First-principles data

Crystal, Symmetry, Case, Functional, Result
CdZn3S4, Pmn21, "temperature: 600, bands: hse06, carriers: holes, doping: 19", "AMSET without the carriers' screening of phonons (r2SCAN's bands fitted to HSE06's, without spin-orbit coupling)", p-type carrier mobility at 600 K computed with AMSET 6 cm² V⁻¹ s⁻¹; AMSET-calculated p-type mobility at 600 K along the axis with the second-highest mobility 6 cm² V⁻¹ s⁻¹; relative contribution of polar optical phonons to hole scattering in the pure crystal at 600 K 96 %; hole POP scattering rate at 600 K (undoped crystal) 232.5 per ps; hole drift mobility μ computed using AMSET at a carrier density of 10¹⁹ cm⁻³ and 600 K 5 cm² V⁻¹ s⁻¹; AMSET electrical conductivity at 600 K for a hole concentration of 10¹⁹ cm⁻³ 9 S/cm
strontium tin nitride (Sr₄SnN₄), "P1̄, triclinic", -, "AMSET without the carriers' screening of phonons (r2SCAN's bands fitted to HSE06's, with spin-orbit coupling)", "p-type carrier mobility at 600 K computed with AMSET 1 cm² V⁻¹ s⁻¹; AMSET power factor S²σ at optimal hole doping at 600 K 2.8 μW/(cm K²); S (AMSET, p = 10¹⁹ cm⁻³, T = 600 K) 512 μV/K; maximum p-type thermoelectric figure of merit at 600 K (assumed κL) 0.16; AMSET-calculated p-type mobility at 600 K along the axis with the second-highest mobility 1 cm² V⁻¹ s⁻¹; hole POP scattering rate at 600 K (undoped crystal) 434.2 per ps"
sulvanite Cu3NbTe4, P-43m, "temperature: 600, bands: hse06, carriers: holes, doping: 19", "AMSET without the carriers' screening of phonons (r2SCAN's bands fitted to HSE06's, with spin-orbit coupling)", p-type carrier mobility at 600 K computed with AMSET 163 cm² V⁻¹ s⁻¹; AMSET-calculated p-type mobility at 600 K along the axis with the second-highest mobility 163 cm² V⁻¹ s⁻¹; relative contribution of polar optical phonons to hole scattering in the pure crystal at 600 K 85 %; hole POP scattering rate at 600 K (undoped crystal) 17.1 per ps; hole drift mobility μ computed using AMSET at a carrier density of 10¹⁹ cm⁻³ and 600 K 83 cm² V⁻¹ s⁻¹; AMSET electrical conductivity at 600 K for a hole concentration of 10¹⁹ cm⁻³ 134 S/cm
Zn₂Si₂SbP₃, "C2, monoclinic", -, "AMSET without the carriers' screening of phonons (r2SCAN's bands fitted to HSE06's, with spin-orbit coupling)", "p-type carrier mobility at 600 K computed with AMSET 137 cm² V⁻¹ s⁻¹; S (AMSET, p = 10¹⁹ cm⁻³, T = 600 K) 363 μV/K; AMSET-calculated p-type mobility at 600 K along the axis with the second-highest mobility 131 cm² V⁻¹ s⁻¹; hole POP scattering rate at 600 K (undoped crystal) 23.3 per ps; relative contribution of polar optical phonons to hole scattering in the pure crystal at 600 K 88 %; AMSET electrical conductivity at 600 K for a hole concentration of 10¹⁹ cm⁻³ 115 S/cm"
defect chalcopyrite CdAl₂Se₄, -, -, "AMSET without the carriers' screening of phonons (r2SCAN's bands fitted to HSE06's, with spin-orbit coupling)", "p-type carrier mobility at 600 K computed with AMSET 3 cm² V⁻¹ s⁻¹; AMSET power factor S²σ at optimal hole doping at 600 K 7.3 μW/(cm K²); S (AMSET, p = 10¹⁹ cm⁻³, T = 600 K) 522 μV/K; maximum p-type thermoelectric figure of merit at 600 K (assumed κL) 0.36; AMSET-calculated p-type mobility at 600 K along the axis with the second-highest mobility 3 cm² V⁻¹ s⁻¹; hole POP scattering rate at 600 K (undoped crystal) 286.5 per ps"
cadmium indium selenide (CdIn₂Se₄), "I4̄2m, tetragonal", -, "AMSET without the carriers' screening of phonons (r2SCAN's bands fitted to HSE06's, with spin-orbit coupling)", "p-type carrier mobility at 600 K computed with AMSET 11 cm² V⁻¹ s⁻¹; AMSET power factor S²σ at optimal hole doping at 600 K 8.5 μW/(cm K²); S (AMSET, p = 10¹⁹ cm⁻³, T = 600 K) 399 μV/K; maximum p-type thermoelectric figure of merit at 600 K (assumed κL) 0.36; AMSET-calculated p-type mobility at 600 K along the axis with the second-highest mobility 12 cm² V⁻¹ s⁻¹; hole POP scattering rate at 600 K (undoped crystal) 186.5 per ps"
barium zinc chloride (BaZnCl₄), "Pnna, orthorhombic", -, "AMSET without the carriers' screening of phonons (r2SCAN's bands fitted to HSE06's, with spin-orbit coupling)", "p-type carrier mobility at 600 K computed with AMSET 0.0 cm² V⁻¹ s⁻¹; AMSET power factor S²σ at optimal hole doping at 600 K 0.3 μW/(cm K²); S (AMSET, p = 10¹⁹ cm⁻³, T = 600 K) 501 μV/K; maximum p-type thermoelectric figure of merit at 600 K (assumed κL) 0.02; AMSET-calculated p-type mobility at 600 K along the axis with the second-highest mobility 0.0 cm² V⁻¹ s⁻¹; hole POP scattering rate at 600 K (undoped crystal) 1711.6 per ps"
α-CsSb, P212121, -, "AMSET without the carriers' screening of phonons (r2SCAN's bands fitted to HSE06's, with spin-orbit coupling)", "p-type carrier mobility at 600 K computed with AMSET 3 cm² V⁻¹ s⁻¹; AMSET power factor S²σ at optimal hole doping at 600 K 6.4 μW/(cm K²); S (AMSET, p = 10¹⁹ cm⁻³, T = 600 K) 523 μV/K; maximum p-type thermoelectric figure of merit at 600 K (assumed κL) 0.32; AMSET-calculated p-type mobility at 600 K along the axis with the second-highest mobility 1 cm² V⁻¹ s⁻¹; hole POP scattering rate at 600 K (undoped crystal) 508.4 per ps"